First-principles data

| Compound | System | Theory | Remark | Result |
|---|---|---|---|---|
| silicon monovacancy near the interface of Al2O3 with the (001) face of silicon | 1.8 Å into the Si from interface 2, the lower (001) face of Si against Al2O3, at a site bonded to 4 Si | DFT-HSE06 | one site in one model; a nearby site is lower; a lower state of another sort isn't counted; includes a wider rearrangement of the stack; the carrier is trapped on other atoms nearby; this method missed its lab check | (-1/-2) charge transition level above the Si VBM 1.13 eV; EC − Et (-1/-2, Si) -0.01 eV; ε(-1/-2) − E_VBM, a-Al2O3 4.56 eV; Ec − E(-1/-2), amorphous Al2O3 0.88 eV |
| O vacancy with added 2 H near the interface of La-doped HfO2/SiO2 on Si(001) | 0.2 Å into the amorphous HfO2 from interface 2, the first interface of SiO2 with HfO2 | DFT-r2SCAN | one site in one model; the passivant doesn't stay bonded at the defect; its depth differs with its charge; the same calculation in HSE06 missed its lab check | (+4/+2) charge transition level above the Si VBM 0.04 eV |
| O_i in the interfacial region of SiO2 on Si(110) | 4.8 Å into the amorphous SiO2 from interface 1, bonded to 2 Si at charge 0, bonded to 2 Si at charge -2 | HISS | one site in one model; a metastable level in HSE06; the defect moves or rebonds away from this site; its depth differs with its charge; the same calculation in HSE06 missed its lab check | (0/-1) charge transition level above the Si VBM 1.20 eV |
| silicon monovacancy near the interface of HfO2 with the (001) face of silicon | 1.6 Å into the Si from interface 2, the lower (001) face of Si against HfO2, at a site bonded to 4 Si | DFT-r2SCAN | one site in one model; a metastable level in HSE06; a nearby site is lower; a lower state of another sort isn't counted; includes a wider rearrangement of the stack; not converged with the cell's size; a charge may be bound only by the small cell; the same calculation in HSE06 missed its lab check | (0/-1) charge transition level above the Si VBM 0.20 eV |
| silicon monovacancy near the interface of Si3N4 with the (001) face of silicon | 3.8 Å into the Si from interface 1, at a site bonded to 4 Si | TASK | one site in one model; one charge is only metastable; the defect moves or rebonds away from this site; includes a wider rearrangement of the stack; the carrier is trapped on other atoms nearby; not converged with the cell's size; the same calculation in HSE06 missed its lab check | (+2/0) charge transition level above the Si VBM -0.08 eV |
| Au on Si's site near the interface of pseudomorphic Si0.75Ge0.25 on Si(001) | 2.0 Å into the Si from interface 1, at a site bonded to 4 Si | DFT-HSE06 | one site in one model | (0/-1) charge transition level above the Si VBM 0.63 eV; EC − Et (0/-1, Si) 0.50 eV |
| an O vacancy with added F near the interface of Si4O5N2 on Si(001) | 0.6 Å into the Si from interface 2 | HISS | one site in one model; the same calculation in HSE06 missed its lab check | (+1/0) charge transition level above the Si VBM 0.65 eV; (0/-1) charge transition level above the Si VBM 1.25 eV |
| O interstitial near the interfaces of a Hf0.5Zr0.5O2/SiO2/Si(001) gate stack | 1.5 Å into the amorphous SiO2 from interface 2, the first interface of SiO2 with Hf0.5Zr0.5O2, bonded to 1 O + 1 Si at charge 0, bonded to 2 Si at charge -2 | DFT-r2SCAN | one site in one model; one charge is only metastable; not converged with the cell's size; the same calculation in HSE06 missed its lab check | (0/-2) charge transition level above the Si VBM -1.03 eV |
| H_i in the interfacial region of Si2N2O on Si(001) | 0.8 Å into the amorphous Si2N2O from interface 1, bonded to 1 Si at charge +1, bonded to 1 Si at charge -1 | DFT-r2SCAN | one site in one model; includes a wider rearrangement of the stack; the same calculation in HSE06 missed its lab check | (+1/0) charge transition level above the Si VBM 0.40 eV; (0/-1) charge transition level above the Si VBM 0.67 eV |